First-principles data

Within r²SCAN, Y3C2 [R-3m] (at 1.5 GPa) is found to have a ΔV/V of -2.611 %.
Within r²SCAN+rVV10, Ge3S2Te4 [P3m1] (at 1 GPa) is found to have a ΔV/V of -3.421 %.
alpha-CTa2 [P-3m1] (at 5 GPa) was studied in r²SCAN, where its ΔV/V equals -1.750 %.
Within HSE06+D3, CS2 [P42/mnm] (at 2 GPa) is found to have a ΔV/V of -24.50 %.
C3H12GaN [R3m] (at 4 GPa) was studied in HSE06+D3, where its ΔV/V equals -19.63 %.
C22H14N2 [P21/c] (at 2 GPa) was studied in r²SCAN+D3(BJ), where its ΔV/V equals -9.160 %.
ZnSnPb2Te4 [P4/mmm] (at 4 GPa) was studied in r²SCAN, where its ΔV/V equals -7.650 %.
Within r²SCAN, SnNiAuAg [P3m1] (at 2.5 GPa) is found to have a ΔV/V of -2.727 %.